Computed values

We ran HSE on HfZr3Co4Pt4In4 (P-43m) (spins up-up-down-down) and found that its calculated Eg is 0.00 eV.
When Sc2IrCoGa4 (Amm2) (-1% biaxial strain in the (001) plane) is calculated with r²SCAN, the lattice parameter a is 6.523 angstrom, the lattice parameter b is 4.046 angstrom, the lattice constant c is 9.633 angstrom, the volumetric mass density is 8.098 g cm⁻³, the mean NN distance is 2.519 angstrom and the shortest Ir nearest-neighbour distance is 2.525 angstrom.